Computed values

atomic H coadsorbed with 3.9 preadsorbed NH per nm² on Ir(111), slab cell with a surface area of 1.03 nm²
functional: optB88-vdW//rev-vdW-DF2
remark: the same calculation in rev-vdW-DF2 missed its lab check on clean surfaces; the layer has a lower arrangement that the search missed; the search may have missed a lower arrangement of the layer
formation energy (against H2(g)): -0.38 eV
change in adsorption energy from the clean surface (positive if weaker): 0.09 eV

O at an interstitial site in amorphous InGaZnO₄ formed by cooling at 270 K/ps, at a site where it rests at charge 0 as a peroxide ion, with O bonded to Ga at 2.05 Å, and O bonded to Zn at 1.98 Å, In at 2.28 Å, In at 2.29 Å, Fermi level at the conduction band minimum, against ½O2
functional: HISS
remark: a learned potential made the glass; not checked against measurements, and a related check on crystals missed; one site in one model
formation energy (charge 0): 1.46 eV

single F-for-O substitution in an amorphous oxide with cation composition In:Ga:Zn = 1:3:2, fourfold O site in the pristine host with Ga at 1.82 Å and Zn at 1.99, 2.00 and 2.02 Å, E_F = E_C, ½F₂ and ½O₂ as references
functional: HSE
remark: a learned potential made the glass; not checked against measurements; one site in one model
formation energy (charge +1): -0.59 eV
formation energy (charge -1): 0.20 eV

SiHI₂ bound to the silicon-terminated (10-11) face of hexagonal-phase MoSi₂
functional: RPBE//rev-vdW-DF2
remark: the same calculation in rev-vdW-DF2 missed its lab check; the surface itself rearranges; an adsorbate has partly split; some starts fell apart, so it may be short-lived
formation energy (against HI(g), SiH4(g) and H2(g)): -1.40 eV

atomic H adsorbed on Rh(111) precovered with 6.0 Cl per nm², 1.01 nm² cell
functional: r²SCAN+rVV10//rev-vdW-DF2
remark: the same calculation in rev-vdW-DF2 missed its lab check on clean surfaces; the slab's lower magnetic state isn't used
formation energy (against H2(g)): -0.45 eV
change in adsorption energy from the clean surface (positive if weaker): 0.19 eV

SiH₃ adsorbed on the Ti-precovered Si-terminated C54-TiSi₂(111) surface (17.6 Ti/nm²), slab cell with a surface area of 1.36 nm²
functional: RPBE//rev-vdW-DF2
remark: the same calculation in rev-vdW-DF2 missed its lab check on clean surfaces; the program warned about an electronic state; an adsorbed state may be short-lived
formation energy (against SiH4(g) and H2(g)): -1.54 eV
change in adsorption energy from the clean surface (positive if weaker): -1.57 eV

Ni(CH3N(CH3)CH2C(CH3)O)(dmap) adsorbed on Si-terminated NiSi2(111), dmap: 1-dimethylamino-2-propoxide
functional: rev-vdW-DF2
remark: this method missed its lab check
formation energy (against Ni(s), CH4(g), H2O(g), NH3(g) and H2(g)): 7.04 eV

N on O's site in amorphous In-Ga-Zn oxide (In:Ga:Zn = 3:1:2), at an O site originally bonded to Ga at 1.80 Å, In at 2.07 Å, In at 2.24 Å, Fermi level at the conduction band minimum, against ½N2 and ½O2
functional: HSE
remark: a learned potential made the glass; not checked against measurements, and a related check on crystals missed; a single hole may be bound too weakly; one site in one model
formation energy (charge 0): 4.62 eV

fluorine substituting for oxygen in amorphous indium zinc oxide with In:Zn = 1:1, E_F = E_CBM, chemical potentials from ½F₂ and ½O₂, O site with Zn–O bonds of 1.95 and 2.08 Å and In–O bonds of 2.07 and 2.14 Å before substitution
functional: HSE06 (relaxed in HSE06)
remark: a learned potential made the glass; not checked against measurements; one site in one model; the ion has left its site, so it's more like an interstitial near a neutral vacancy
formation energy (charge -1): 1.61 eV

AlH3F adsorbed on Ru(0001)
functional: rev-vdW-DF2
remark: this method missed its lab check
formation energy (against Al(s), HF(g) and H2(g)): -4.57 eV

CH₃CHCHC_ads on tungsten (110)
functional: RPBE//rev-vdW-DF2
remark: the same calculation in rev-vdW-DF2 missed its lab check
formation energy (against CH4(g) and H2(g)): 3.68 eV

Mo(C₆H₆)_ads on molybdenum (110)
functional: r²SCAN+rVV10//rev-vdW-DF2
remark: the same calculation in rev-vdW-DF2 missed its lab check
formation energy (against Mo(s), CH4(g) and H2(g)): 5.63 eV